bare Si(100) slab with p(2×2) dimer buckling, C atom (bonded to 3 H and C) of intact adsorbed Pt(MeCp)Me3, areal coverage of 0.85 per square nanometer / r2SCAN ΔSCF on r2SCAN+rVV10 geometries (remark: not checked against measurements; partly dissociated, with a bond stretched by over 18%; at best metastable, as a reacted form is lower) / core-level C 1s binding-energy shift (relative to C bonded to 3 H and C in gaseous Pt(MeCp)Me3) -0.65 eV / initial-state part of the C 1s shift (relative to C bonded to 3 H and C in gaseous Pt(MeCp)Me3) 0.56 eV / final-state (screening) part of the C 1s shift (relative to C bonded to 3 H and C in gaseous Pt(MeCp)Me3) -1.21 eV
α-cristobalite SiO2(101) slab with single (Q3) silanols at a coverage of 4.9 nm⁻², C atom (in C9H17N2Zr; bonded to H, 2 C and Zr; one of 5 alike) of the adsorbed product of the step O-H* + ZrCp(NMe2)3 → O-Zr(C5H5)(NMe2)2* + HNMe2, areal coverage of 0.61 per square nanometer / HSE06 ΔSCF on r2SCAN+rVV10 geometries (remark: not checked against measurements; the product may have lower forms) / core-level C 1s binding-energy shift (relative to C bonded to H, 2 C and Zr in gaseous ZrCp(NMe2)3) 0.40 eV
hydroxylated (-111) surface of monoclinic ZrO2 with 4.5 bridging OH groups per nm², C atom (in C7H12HfNO; bonded to 3 H and N; one of 2 alike) of the adsorbed product of the step O-Hf(C5H5)(NMe2)2* + H2O → O-Hf(C5H5)(NMe2)(OH)* + HNMe2 (earlier: HfCp(NMe2)3 binds at O-H and loses NMe2 as HNMe2), areal coverage of 0.75 per square nanometer / PBEsol ΔSCF on r2SCAN+rVV10 geometries (remark: not checked against measurements; the product may have lower forms) / C 1s core-level shift relative to C bonded to 3 H and one N in gas-phase CpHf(NMe2)3 -0.57 eV
α-Al2O3 (0001) (hydroxylated, bridging OH: 15.3 nm⁻²), C atom (bonded to 3 H and B; one of 3 alike) of intact adsorbed BMe3, areal coverage of 0.73 per square nanometer / r2SCAN ΔSCF on r2SCAN+rVV10 geometries (remark: not checked against measurements) / core-level C 1s binding-energy shift (relative to C bonded to 3 H and B in gaseous BMe3) -1.98 eV / initial-state part of the C 1s shift (relative to C bonded to 3 H and B in gaseous BMe3) -0.86 eV / final-state (screening) part of the C 1s shift (relative to C bonded to 3 H and B in gaseous BMe3) -1.12 eV
clean Mo(110), C atom (in C8H13Pt; bonded to H and 2 C, and to 2 Mo of the surface) of the adsorbed product of the step Pt(MeCp)Me3 → Pt(MeCp)Me2* + Me*, areal coverage of 0.89 per square nanometer / PBEsol ΔSCF on r2SCAN+rVV10 geometries (remark: not checked against measurements; the product may have lower forms) / core-level C 1s binding-energy shift (relative to C bonded to H, 2 C and Pt in gaseous Pt(MeCp)Me3, 1.43, 1.43 and 2.33 Å from its heavy neighbours, after adding the adsorbate-free surface's work function) -1.04 eV
uncovered (111) face of CoSi2 with a terminal silicon–cobalt–silicon trilayer, C atom (in C4H10Ga; bonded to 3 H and C; one of 2 alike) of reacted GaEt3 (split into C4H10Ga (on Co and Si) and C2H5 (on Si)), areal coverage of 0.91 per square nanometer / PBEsol ΔSCF on r2SCAN+rVV10 geometries (remark: not checked against measurements; other products may be lower) / ΔE_B(C 1s) relative to C bonded to 3 H and C in GaEt3(g), after adding the adsorbate-free surface's work function Φ -1.09 eV
(2×2)-O/Ru(0001) (0.25 ML, hcp hollow), C atom (in C2H5; bonded to 3 H and C) of the adsorbed product of the step ZnEt2 → ZnEt* + Et*, areal coverage of 0.99 per square nanometer / PBEsol ΔSCF on r2SCAN+rVV10 geometries (remark: not checked against measurements; the product may have lower forms) / C 1s CLS (reference: C bonded to 3 H and C in gas-phase Et2Zn, work function φ of the adsorbate-free surface added) -0.79 eV
Ir(111) with one fcc-bound O atom per four top-layer Ir atoms (2×2 periodicity), C atom (bonded to 3 H and Si; C-Si 1.86 Å; one of 3 alike) of intact adsorbed SiMe4, areal coverage of 0.98 per square nanometer / RPBE ΔSCF on r2SCAN+rVV10 geometries (remark: not checked against measurements; the hole is probably overscreened in this small cell) / core-level C 1s binding-energy shift (relative to C bonded to 3 H and Si in gaseous SiMe4, after adding the adsorbate-free surface's work function) -0.56 eV
clean AlN(10-10), C atom (in CH3; bonded to 3 H, and to Al of the surface) of reacted SiHMe3 (split into C2H7Si (on Al and N) and CH3 (on Al)), areal coverage of 1.08 per square nanometer / r2SCAN ΔSCF on r2SCAN+rVV10 geometries (remark: not checked against measurements; other products may be lower) / core-level C 1s binding-energy shift (relative to C bonded to 3 H and Si in gaseous SiHMe3) -1.95 eV / initial-state part of the C 1s shift (relative to C bonded to 3 H and Si in gaseous SiHMe3) -0.51 eV / final-state (screening) part of the C 1s shift (relative to C bonded to 3 H and Si in gaseous SiHMe3) -1.44 eV
bare RuAl(110), C atom (bonded to 3 H and Al, and to Ru of the surface) of intact adsorbed AlMe2(OiPr), coverage 1.00 per nm² / PBEsol ΔSCF on r2SCAN+rVV10 geometries (remark: not checked against measurements; at best metastable, as a reacted form is lower) / ΔE_B(C 1s) relative to C bonded to 3 H and Al in AlMe2(OiPr)(g), after adding the adsorbate-free surface's work function Φ -1.15 eV
clean Rh(111), C atom (bonded to H and 2 C, and to Rh of the surface) of intact adsorbed acetylacetone (enol), areal coverage of 1.01 per square nanometer / RPBE ΔSCF on r2SCAN+rVV10 geometries (remark: not checked against measurements) / core-level C 1s binding-energy shift (relative to C bonded to H and 2 C in gaseous Hacac, after adding the adsorbate-free surface's work function) -0.88 eV
bare Cu(111), C atom (bonded to 2 O and C) of intact adsorbed CF3COOH, coverage 1.14 per nm² / RPBE ΔSCF on r2SCAN+rVV10 geometries (remark: not checked against measurements) / C 1s core-level shift relative to C bonded to 2 O and one C in gas-phase CF3COOH after adding the work function of the adsorbate-free surface -3.83 eV
bare Al(111), C atom (bonded to 2 C and O) of intact adsorbed acetylacetone (enol), coverage 0.91 per nm² / RPBE ΔSCF on r2SCAN+rVV10 geometries (remark: not checked against measurements) / core-level C 1s binding-energy shift (relative to C bonded to O and 2 C in gaseous Hacac, 1.25, 1.43 and 1.50 Å from its heavy neighbours, after adding the adsorbate-free surface's work function) -3.06 eV
SiO2/4H-SiC(11-20), C atom (bonded to 4 Si at 1.85 to 1.92 Å; 3.1 Å from the defect's centre; 5.3 Å into the 4H-SiC from the interface) at a C vacancy (charge +2; 3.8 Å into the 4H-SiC from the interface) in a stack / r2SCAN ΔSCF on HSE06 geometries (remark: atoms' shifts narrowly missed their lab check; one small model of the interface) / C 1s BE shift vs. the same atom without the defect 1.00 eV
bare NiAl(110), C atom (in C3NiO3; bonded to O and Ni, and to Ni of the surface; one of 2 alike) of reacted Ni(CO)4 (split into C3NiO3 (on Al and Ni) and CO (on Ni)), coverage 1.08 per nm² / r2SCAN ΔSCF on r2SCAN+rVV10 geometries (remark: not checked against measurements; other products may be lower) / C 1s core-electron binding energy shift (ΔCEBE) from the C with bonded neighbours O and Ni in Ni(CO)4 vapour, once the pre-adsorption work function is added to the surface value -3.38 eV / initial-state part of the C 1s shift (relative to C bonded to O and Ni in gaseous Ni(CO)4, after adding the adsorbate-free surface's work function) -0.02 eV / final-state (screening) part of the C 1s shift (relative to C bonded to O and Ni in gaseous Ni(CO)4, after adding the adsorbate-free surface's work function) -3.36 eV
H-terminated Si0.5Ge0.5(100)-(2×1) (one H per dimer atom), C atom (in C3H7O; bonded to H, O and 2 C) of reacted acetone (turned into C3H7O (with H from the slab, on Si)), areal coverage of 0.82 per square nanometer / HSE06 ΔSCF on r2SCAN+rVV10 geometries (remark: not checked against measurements; one random arrangement of the alloy; other products may be lower) / core-level C 1s binding-energy shift (relative to C bonded to O and 2 C in gaseous acetone) -2.88 eV
bare W(110), C atom (bonded to H and 2 N) of intact adsorbed 1,2,4-triazole, coverage 0.88 per nm² / RPBE ΔSCF on r2SCAN+rVV10 geometries (remark: not checked against measurements) / core-level C 1s binding-energy shift (relative to C bonded to H and 2 N in gaseous triazole, 1.32 and 1.36 Å from its heavy neighbours, after adding the adsorbate-free surface's work function) -1.55 eV
clean (0001) surface of hexagonal La2O3, C atom (in C2H6N; bonded to 3 H and N, and to La of the surface) of the adsorbed product of the step SiMe3(NMe2) → SiMe3* + NMe2*, areal coverage of 0.83 per square nanometer / r2SCAN ΔSCF on r2SCAN+rVV10 geometries (remark: not checked against measurements; the product may have lower forms; a little less sure, as it converged slowly) / C 1s CLS (reference: C bonded to 3 H and 1 N in gaseous TMSDMA) -0.87 eV / C 1s XPS shift, final-state part (ref. C bonded to 3 H and 1 N in SiMe3(NMe2) gas) -1.49 eV
hydroxyl-covered monoclinic HfO2(-111) with OH densities of 2.3 nm⁻² (terminal) and 2.3 nm⁻² (bridging), C atom (bonded to 3 H and Al) of intact adsorbed AlMe2(OiPr), areal coverage of 0.76 per square nanometer / PBEsol ΔSCF on r2SCAN+rVV10 geometries (remark: not checked against measurements) / C 1s binding energy shift relative to C bonded to 3 H and Al in gas-phase AlMe2(OiPr) -1.68 eV
pristine surface of amorphous InGaZnO4, C atom (in C2H8NSi; bonded to 3 H and N; C-N 1.50 Å) of reacted SiH3(NMe2) (split into C2H8NSi (on O and Zn) and H (on Ga)), areal coverage of 0.86 per square nanometer / PBEsol ΔSCF on r2SCAN+rVV10 geometries (remark: not checked against measurements; one small patch, and a learned potential made the glass; other products may be lower) / core-level C 1s binding-energy shift (relative to C bonded to 3 H and N in gaseous SiH3(NMe2)) 0.20 eV
clean β-Si3N4(0001) slab, C atom (bonded to H and 2 C, and to N of the surface) of intact adsorbed RuCp2, areal coverage of 0.67 per square nanometer / r2SCAN ΔSCF on r2SCAN+rVV10 geometries (remark: not checked against measurements; the surface is metastable, as it has a lower form; partly dissociated, with a bond stretched by over 18%) / core-level C 1s binding-energy shift (relative to C bonded to H, 2 C and Ru in gaseous RuCp2) 1.43 eV / initial-state part of the C 1s shift (relative to C bonded to H, 2 C and Ru in gaseous RuCp2) 2.37 eV / final-state (screening) part of the C 1s shift (relative to C bonded to H, 2 C and Ru in gaseous RuCp2) -0.94 eV